Calculated properties

According to PBEsol, GaAlP2 in R-3m (+3% biaxial strain in the (0001) plane, other dimensions held) has a mean distance to the nearest neighbour of 2.331 Å, a shortest distance from Al to its first shell of neighbours of 2.432 Å and a longest distance from Al to its first shell of neighbours of 2.616 Å. According to r2SCAN, rhombohedral AlScIn2As4 in No. 160 (in the unit cell of In2GaAlAs4) has a mean distance to the nearest neighbour of 2.523 Å and a mean distance from the Sc site to its 4 nearest neighbours of 2.573 Å. At the PBEsol level, trigonal InLiO2 in No. 156 (in the unit cell of LiTlO2) shows a mean distance to the nearest neighbour of 2.063 Å and a mean distance from the In site to its 6 nearest neighbours of 2.246 Å. At the r2SCAN level, orthorhombic Si2Ge3C in No. 44 (+1.5% shear, axes [010] and [100]) shows a mean distance to the nearest neighbour of 2.140 Å, a shortest distance from Si to its first shell of neighbours of 2.353 Å and a longest distance from Si to its first shell of neighbours of 2.398 Å. According to r2SCAN, BeGePAs in I212121 (on the lattice of BeSnPAs) has a mean distance to the nearest neighbour of 2.343 Å and a mean distance from the Ge site to its 4 nearest neighbours of 2.462 Å. According to r2SCAN, Ruddlesden-Popper TiSr2O4 in No. 139 (+1.5% biaxial strain in (110), no Poisson relaxation) has a mean distance to the nearest neighbour of 2.140 Å, a shortest distance from Ti to its first shell of neighbours of 1.962 Å and a longest distance from Ti to its first shell of neighbours of 2.004 Å. At the r2SCAN+D3(BJ) level, tetragonal Ta3S2 in No. 139 (in the unit cell of V3S2) shows a mean distance to the nearest neighbour of 2.494 Å and a mean distance from the Ta site to its first shell of neighbours of 2.805 Å. At the r2SCAN level, monoclinic SnBa4SiSe8 in No. 6 (in the unit cell of Ba4SnSiS8) shows a mean distance to the nearest neighbour of 2.600 Å and a mean distance from the Se site to its first shell of neighbours of 2.367 Å. At the PBEsol level, CsCl2 in C2/m (on the lattice of CsBr2) shows a mean distance to the nearest neighbour of 2.801 Å and a mean distance from the Cl site to its first shell of neighbours of 2.468 Å. According to r2SCAN, Ag2RhCu in P4mm (on the lattice of Ir2RhCu) has a mean distance to the nearest neighbour of 2.574 Å and a mean distance from the Ag site to its 12 nearest neighbours of 2.724 Å. At the r2SCAN level, cubic Cu3LaB in No. 221 (in the unit cell of LaRh3B) shows a mean distance to the nearest neighbour of 2.305 Å and a mean distance from the Cu site to its 2 nearest neighbours of 2.129 Å. According to r2SCAN, orthorhombic Ga2In2P3As in No. 35 (in the unit cell of In2Ga2P3Sb) has a mean distance to the nearest neighbour of 2.492 Å and a mean distance from the As site to its 4 nearest neighbours of 2.574 Å.